{"formula": "H interstitial in amorphous In-Ga-Zn-O (In:Ga:Zn = 2:1:2)", "case": "161-atom supercell, sample 1, E_F at the CBM, referenced to ½H2", "xc": "HISS", "remark": "a learned potential made the glass; not checked against measurements; includes a lasting rearrangement of the glass", "formation energy of a hydroxyl with two nearby trapped electrons at the most stable site in charge state -1 [eV]": 0.26}
{"formula": "the gas-phase reaction W(NtBu)2(OiPr)2 → W(NtBu)2(OH)(OiPr) + propene", "xc": "transition-state theory on ωB97M-V//PBE0-D3(BJ)", "remark": "not checked against measurements", "lg(k∞/s⁻¹) at T = 200 °C": -13.5, "lg(k∞/s⁻¹) at T = 300 °C": -8.7, "lg(k∞/s⁻¹) at T = 400 °C": -5.3}
{"formula": "interstitial F atom at the Ti(0001)/CoSi2(111) coincidence interface with Si termination on the CoSi2 side", "case": "interfacial solute density of one atom per 0.86 nm², 7:12 surface cells in coincidence at 10.9°, titanium layer strained by -2.2% and -2.2%", "xc": "DFT-r2SCAN", "remark": "not checked against measurements; an idealized interface, with no sites tried inside the Ti; the partner has distorted; the fracture surfaces are metastable; the host has moments that may be an artifact; the interface was relaxed in a higher electronic state; the conductor would break within itself first", "free-surface segregation energy from an interstitial site in bulk CoSi2 (negative if bound) (solute on the Ti fracture surface) [eV]": -6.18}
{"formula": "Ge4Se3S", "sg": "P-1", "case": "Hf on Ge's site, an ordered alloy, on the 2i site with 1 S + 2 Se neighbours at a mean 2.53 Å", "xc": "DFT-HSE06", "remark": "a lower state may be missing; a less sure level", "zero-phonon line energy E_ZPL for capture of a hole by the defect with charge +1 [eV]": 0.77, "relaxation energy for hole capture in charge state +1 [eV]": 0.20, "⟨ħω⟩ (h⁺ capture, initial q = +1) [meV]": 26, "classical nonradiative hole-trapping barrier (defect charge +1 before capture) [eV]": 0.40, "PL band maximum ħω_max for radiative capture of a VBM hole in charge state +1 [eV]": 0.57, "free-to-bound emission linewidth at 300 K (hole capture in charge state +1) [eV]": 0.25}
{"formula": "bare Ru(0001)", "case": "C atom (in C8H10O2Ru; bonded to 3 H and C; one of 2 alike) of the adsorbed product of the step Ru(dmbd)(CO)3 → Ru(dmbd)(CO)2* + CO* (dmbd = 2,3-dimethylbutadiene), coverage 0.99 per nm²", "xc": "PBEsol ΔSCF on r2SCAN+rVV10 geometries", "remark": "its lab check passed, but had no case like this; the product may have lower forms; a charge-transfer final state, so the main line may lie higher", "C 1s BE (vs. E_F, one-point calibration to experiment) [eV]": 284.51}
{"formula": "methyl-terminated amorphous SiO2 with residual OH (2.8 Si-CH3 and 1.4 OH per nm²), a model of SiOCH", "case": "reaction O-H* + MoCl5 → O-MoCl4* + HCl, surface cell area 1.45 nm², p = 10 Pa", "xc": "transition-state theory on HSE06-D3(BJ)//r2SCAN+rVV10", "remark": "r2SCAN+rVV10 missed its lab check on sticking probabilities; one patch of a glass that a learned potential made; the slab may have a lower form", "log10 of the net turnover frequency in s⁻¹ at 150 °C, neglecting competing reactions": 2.2, "log10 of the net turnover frequency in s⁻¹ at 250 °C, neglecting competing reactions": 1.5, "log10 of the net turnover frequency in s⁻¹ at 350 °C, neglecting competing reactions": 1.1, "log10 of the net turnover frequency in s⁻¹ at 450 °C, neglecting competing reactions": 0.8}
{"formula": "N_O in a-Ga2O3", "case": "O site, first coordination shell in the undefected structure: 3 Ga at 1.79, 1.86, 1.98 Å", "xc": "DD-PBE0", "remark": "a learned potential made the glass; not checked against measurements, and a related check on crystals missed; a single hole may be bound too weakly; one site in one model", "effective correlation energy U [eV]": 1.08}
{"formula": "six-coordinated surface site of ScF3(100)", "case": "reaction ScCl3* → Sc vacancy + ScCl3(g) at a top Sc atom (originally bonded to 6 F), 1.62 nm^2 surface supercell", "xc": "HSE06-D3(BJ)//r2SCAN+rVV10", "remark": "not checked against measurements; a state may be metastable; includes a rearrangement of the surface; the vacancy's form may be peculiar to r2SCAN+rVV10", "E_des(etch product) [eV]": 4.67}
{"formula": "cubic W (tungsten)", "sg": "Im-3m", "case": "He interstitial at the 1/2⟨111⟩ screw dislocation, b = 1/2⟨111⟩, ξ ∥ ⟨111⟩, defect repeated periodically every 8.2 Å along the line", "xc": "DFT-PBEsol", "remark": "the same calculation in r2SCAN missed its lab check", "defect–dislocation binding energy, positive for attraction [eV]": 1.36}
{"formula": "polar orthorhombic (space group No. 29) ZrO2 co-substituted with La (6.25% of cation sites) and Ge (3.12% of cation sites) plus compensating O-site vacancies (1.56% of O sites)", "case": "zero pressure, one Zr29La2GeO63 SQS", "xc": "HSE06 on r2SCAN+rVV10 geometries", "remark": "not checked against measurements", "theoretical band gap (counting any defect levels) [eV]": 5.3}
{"formula": "polar orthorhombic (Pca21) ZrO2 with Zn on 3.12% of the cation sites and compensating vacancies on 1.56% of the O sites", "case": "(001) film at -2% biaxial strain, one quasi-random Zr31ZnO63 cell, single domain, axis 1 the long one and 3 along the polarization as counted from fluorite", "xc": "DFT (LDA)", "remark": "not checked against measurements", "piezoelectric coefficient e31 [C/m²]": -0.52, "piezoelectric coefficient e32 [C/m²]": -2.20, "piezoelectric coefficient e15 [C/m²]": 0.00, "piezoelectric coefficient e24 [C/m²]": 0.89}
{"formula": "HfCl4 adsorbed on amine-functionalized monoclinic HfO2(001) with bridging NH2 and bridging OH at 3.8 and 3.8 per nm², respectively", "case": "0.95 intact molecules per nm²", "xc": "r2SCAN+rVV10", "remark": "not checked against measurements; the surface is metastable, as it has a lower form", "energy of adsorption, negative when adsorption is favorable [eV]": -2.40}
{"formula": "4H-SiC(0001) with a monolayer of OH (one on each top-layer Si)", "case": "etch step (*C)3Si(OH) + HF(g) → (*C)3SiF + H2O(g) (HF replacing OH), supercell cross-section 0.98 nm²", "xc": "HSE06-D3(BJ)//r2SCAN+rVV10 with a ωB97M-V cluster correction", "remark": "not checked against measurements; on the hexagonally stacked one of this polytype's two terraces", "adsorption energy ΔE_ads of the unreacted species (more negative = more strongly bound) [eV]": -0.44, "reaction energy from separated reactants to separated products [eV]": -0.13, "reaction energy from separated reactants to adsorbed products [eV]": -0.58, "desorption energy of the gas-phase product [eV]": 0.45}
{"formula": "ferroelectric LN", "sg": "R3c", "case": "W interstitial (W_i)", "xc": "DFT-r2SCAN", "remark": "the guest may have taken a host atom's site", "net atomic charge of W from Bader analysis, defect charge state +6 [e]": 3.17, "net atomic charge of W from Bader analysis, defect charge state +5 [e]": 2.86, "net atomic charge of W from Bader analysis, defect charge state +2 [e]": 2.21}
{"formula": "low-density a-InGaZnO4 (ρ = 5.24 g/cm³)", "case": "O atom (bonded to 2 In and 1 Ga; 2.33 Å from the defect) at an O vacancy (charge +2; the missing O was bonded to 2 In and 2 Zn; nearest metals In at 2.4 Å, Zn at 2.4 Å, Zn at 2.5 Å, In at 2.7 Å and Ga at 3.4 Å)", "xc": "DFT-r2SCAN", "remark": "such values missed their lab check; a learned potential made the glass", "¹⁷O QCC (C_Q) [MHz]": -4.69, "quadrupole asymmetry parameter η": 0.82}
{"formula": "dissociative electron attachment to gas-phase HfCl3(OAc) producing HfCl3⁻ and OAc", "xc": "r2SCAN-D4//ωB97X-D3(BJ)", "remark": "not checked against measurements", "thermodynamic energy threshold E_thr at 0 K [eV]": 4.24}